DFT results

formula  system  theory  remark  result
dissociation step *Hf(NH)I3 → *HfI3 + *NH on the (100) facet of HfN terminated by both Hf and N  -  rev-vdW-DF2  this method missed its lab check; no saddle was found on the path  energy of the highest point on the proposed path relative to the adsorbed reactant 2.53 eV
the reaction CoH(PF3)4* → Co(PF3)4* + H* on Co/Si-terminated CoSi(100) precovered with 10.2 H per nm²  1.56 nm² cell  rev-vdW-DF2  this method missed its lab check on clean surfaces' barriers; the barrier may be too high, as the path starts above the reactants' lowest state; no saddle, and the path may rise further  energy of the highest point on the proposed path relative to the adsorbed reactant 0.56 eV; highest energy on the proposed pathway, relative to the vapour-phase reactant -0.03 eV
reaction Co(tmeda)Cl* → CoCl* + tmeda* on Co(0001)  tmeda: tetramethylethylenediamine  RPBE//rev-vdW-DF2  a pose with a barely broken bond is lower; no saddle, and the path may rise further  energy of the highest point on the proposed path relative to the adsorbed reactant 1.08 eV
splitting of adsorbed Si2H6 into adsorbed SiH3SiH2 and one hydrogen adatom on the silicon-terminated (210) face of TiSi (axis lengths b < c < a)  -  optB88-vdW//rev-vdW-DF2  the same calculation in rev-vdW-DF2 missed its lab check; an adsorbate has partly split; the barrier may be far too high, as the path may not begin at the reactant's lowest pose; no saddle, as the path falls straight to the products  energy of the highest point on the proposed path relative to the adsorbed reactant 0.40 eV
reaction Rh(C2H4)2(acac)* → Rh(C2H4)(acac)* + C2H4* on Rh(111) precovered with 7.6 CO per nm²  1.57 nm² cell, acac: acetylacetonate  RPBE//rev-vdW-DF2  the barrier may be far too high, as the path may not begin at the reactant's lowest pose; a lower path may have been missed; no saddle was found on the path; the reactant is unbound in this method, so this means little  energy of the highest point on the proposed path relative to the adsorbed reactant 0.04 eV
the reaction AlCl3F* → AlCl2F* + Cl* on Al-terminated D023-ZrAl3(110)  -  r²SCAN+rVV10//rev-vdW-DF2  the same calculation in rev-vdW-DF2 missed its lab check; no saddle, as the path falls straight to the products; the top lies below the separated reactants or products  energy of the highest point on the proposed path relative to the adsorbed reactant -0.09 eV
reaction Ru(cod)(CO)3* → Ru(cod)(CO)2* + CO* on Ru(0001) precovered with 1.3 cod per nm²  1.59 nm² cell, cod: 1,5-cyclooctadiene  RPBE//rev-vdW-DF2  an adsorbed state may be short-lived; no saddle, as the path falls straight to the products; the top lies below the separated reactants or products  energy of the highest point on the proposed path relative to the adsorbed reactant -0.14 eV
dissociation of adsorbed AlCl3 into adsorbed AlCl2 and Cl on PF3-precovered Al/Rh-terminated RhAl(110) (3.0 PF3/nm²)  supercell area of 1.01 nm²  r²SCAN+rVV10//rev-vdW-DF2  the same calculation in rev-vdW-DF2 missed its lab check on clean surfaces' barriers; the layer rearranges into a higher form than its reference, and a lower one may exist; no saddle was found on the path  energy of the highest point on the proposed path relative to the adsorbed reactant 0.09 eV; highest energy on the proposed pathway, relative to the vapour-phase reactant -2.08 eV; change in energy of the proposed path's highest point on going from the clean to the covered surface, both measured from the gas 0.14 eV
reaction Al(CH3CH(CH2)CH3)3* → Al(CH3CH(CH2)CH3)2* + CH3CH(CH2)CH3* on Al-terminated θ-CuAl2(001) precovered with 1.1 iPr-amd per nm²  1.83 nm² cell, iPr-amd: N,N'-diisopropylacetamidinate  rev-vdW-DF2  this method missed its lab check on clean surfaces' barriers; an adsorbed state may be short-lived; the layer rearranges into a higher form than its reference, and a lower one may exist; the barrier may be far too high, as the top wasn't joined to the reactant; no saddle, as the path falls straight to the products  energy of the highest point on the proposed path relative to the adsorbed reactant 0.53 eV
reaction Ti(CH3)2Cp2* → Ti(CH3)Cp2* + CH3* on Si-terminated C54-TiSi2(111) precovered with 8.8 Cl per nm²  supercell area of 1.82 nm²  optB88-vdW//rev-vdW-DF2  the same calculation in rev-vdW-DF2 missed its lab check on clean surfaces' barriers; the surface itself rearranges; the layer rearranges into a lower form than its reference; the barrier may be far too high, as the path may not begin at the reactant's lowest pose; counts from the reactant's rearranged layer; the top may be too high, as its layer is in a higher form than the reactant's; may include a further rebuilding of the surface; no saddle, and the path may rise further  energy of the highest point on the proposed path relative to the adsorbed reactant 0.83 eV
SiHCH3(ads) → SiCH3(ads) + H(ads) on tetragonal MoSi2(110) (Mo/Si termination)  -  optB88-vdW//rev-vdW-DF2  the same calculation in rev-vdW-DF2 missed its lab check; no saddle was found on the path; the top lies below the separated reactants or products  energy of the highest point on the proposed path relative to the adsorbed reactant 0.05 eV
elementary step SiHCl* → SiH* + Cl* at the Si/Ti-terminated (0001) surface of Ti5Si3  -  RPBE//rev-vdW-DF2  the program warned about an electronic state; no saddle, and the path may rise further  energy of the highest point on the proposed path relative to the adsorbed reactant 0.15 eV
reaction Ir(C2H4)2(Cp)* → Ir(C2H4)(Cp)* + C2H4* on Ir(111) precovered with 1.2 (Cp) per nm²  supercell area of 1.61 nm²  r²SCAN+rVV10//rev-vdW-DF2  the same calculation in rev-vdW-DF2 missed its lab check on clean surfaces' barriers; no saddle was found on the path  energy of the highest point on the proposed path relative to the adsorbed reactant 1.58 eV; highest energy on the proposed pathway, relative to the vapour-phase reactant 0.51 eV
F-transfer step from adsorbed AlHF2 to the Pt(111) surface, AlHF2* → AlHF* + F*  -  optB88-vdW//rev-vdW-DF2  the same calculation in rev-vdW-DF2 missed its lab check; no saddle was found on the path  energy of the highest point on the proposed path relative to the adsorbed reactant 1.27 eV; highest energy on the proposed pathway, relative to the vapour-phase reactant 0.30 eV
AlH3(N(CH3)3)* → AlH3* + N(CH3)3* on Mo(110) precovered with 5.3 I per nm²  supercell area of 1.12 nm²  RPBE//rev-vdW-DF2  it may split as it lands; the layer rearranges into a higher form than its reference, and a lower one may exist; no saddle, and the path may rise further  energy of the highest point on the proposed path relative to the adsorbed reactant 0.97 eV
reaction Co(Me-amd)2* → Co(Me-amd)* + Me-amd* on Si-terminated CoSi2(111) precovered with 5.4 CH3 per nm²  1.49 nm² cell, Me-amd: N,N'-dimethylacetamidinate  rev-vdW-DF2  this method missed its lab check on clean surfaces' barriers; the surface itself rearranges; an adsorbed state may be short-lived; the barrier may be far too high, as the path may not begin at the reactant's lowest pose; the barrier may be far too high, as the top wasn't joined to the reactant; no saddle, as the path falls straight to the products  energy of the highest point on the proposed path relative to the adsorbed reactant 0.36 eV